Computed values

Within DFT-r2SCAN, CdCr2VO6 (R3) (+2% uniaxial strain along [11-20]) (remark: doubtful: the cells may differ in a second way, such as a distortion that only some of them made, so their differences needn't come from the stated change) is found to have a ⟨d<sub>NN</sub>⟩ of 1.951 Å and a minimum first-shell distance around O of 1.832 Å.